DFT results

zinc-blende PbTe / r2SCAN+D3(BJ) (remark: doubtful: the cell is unstable against strain in DFT) / elastic stiffness c11: 31.57 GPa / elastic stiffness c12: 30.69 GPa / elastic stiffness c44: -7.64 GPa
AlCoPtTi (No. 93) / MACE-MPA-0 (machine-learned potential) / elastic stiffness c11: 157.7 GPa / elastic stiffness c12: 213.8 GPa / elastic stiffness c13: 166.5 GPa / elastic stiffness c33: 206.7 GPa / elastic stiffness c44: 69.65 GPa
CuEuFTe (No. 129) / DFT-PBEsol (remark: doubtful: the cell is unstable against strain in DFT) / elastic stiffness c11: 114.3 GPa / elastic stiffness c12: 35.97 GPa / elastic stiffness c13: 49.09 GPa / elastic stiffness c33: 69.41 GPa / elastic stiffness c44: -155.8 GPa
O₃PtSr (No. 194) / PET-MAD-S 1.6 (machine-learned potential) (remark: doubtful: the cell is unstable against strain in DFT) / elastic stiffness c11: 157.2 GPa / elastic stiffness c12: 50.84 GPa / elastic stiffness c13: 40.13 GPa / elastic stiffness c33: 275.9 GPa / elastic stiffness c44: -29.82 GPa
Cl₃K (No. 166) / PET-OMAD-S (machine-learned potential) / elastic stiffness c11: 13.13 GPa / elastic stiffness c12: 10.62 GPa / elastic stiffness c13: 9.88 GPa / elastic stiffness c33: 20.60 GPa / elastic stiffness c44: -1.05 GPa
Ir5Al (P4/mmm) / DFT-r2SCAN (remark: doubtful: the cell is unstable against strain in DFT) / elastic stiffness c11: 233.7 GPa / elastic stiffness c12: 368.3 GPa / elastic stiffness c13: 242.0 GPa / elastic stiffness c33: 501.3 GPa / elastic stiffness c44: 116.4 GPa
AgCd₅ (No. 140) / DFT-r2SCAN (remark: doubtful: the cell is unstable against strain in DFT) / elastic stiffness c11: 54.38 GPa / elastic stiffness c12: 69.00 GPa / elastic stiffness c13: 38.22 GPa / elastic stiffness c33: 132.4 GPa / elastic stiffness c44: 22.31 GPa
ordered Cs₀.₅Na₀.₅Br (No. 129) / PET-OMAD-S (machine-learned potential) (remark: doubtful: the cell is unstable against strain in DFT) / elastic stiffness c11: -18.73 GPa / elastic stiffness c12: 52.39 GPa / elastic stiffness c13: 4.26 GPa / elastic stiffness c33: 23.19 GPa / elastic stiffness c44: 2.64 GPa
LaPb (No. 221) / DFT-HSE06 (remark: doubtful: the cell is unstable against strain in DFT) / elastic stiffness c11: -34.14 GPa / elastic stiffness c12: 90.87 GPa / elastic stiffness c44: -32.75 GPa
D022 Al₃Zr (No. 139) / EAM (force field) / elastic stiffness c11: 68.88 GPa / elastic stiffness c12: 81.30 GPa / elastic stiffness c13: 61.46 GPa / elastic stiffness c33: 72.55 GPa / elastic stiffness c44: 8.17 GPa
VSiP (P4/nmm) / SevenNet-l3i5 (machine-learned potential) / elastic stiffness c11: 218.7 GPa / elastic stiffness c12: 166.5 GPa / elastic stiffness c13: 119.9 GPa / elastic stiffness c33: 342.8 GPa / elastic stiffness c44: -77.78 GPa
Bi₂Cs₂CuKRb₂ (No. 166) / MACE-MPA-0 (machine-learned potential) / elastic stiffness c11: 20.33 GPa / elastic stiffness c12: 9.21 GPa / elastic stiffness c13: 3.18 GPa / elastic stiffness c33: 31.81 GPa / elastic stiffness c44: 2.84 GPa